DFT results

[LDA] Ge1 O4 Si1 (Cmmm, #65), in the SnSiO4 lattice: theoretical lowest direct band-gap energy E_dir = 0.744 eV
[HSE06@PBE] Ag2 K2 Se1 Te1 (P4mm, #99): theoretical lowest direct band-gap energy E_dir = 1.441 eV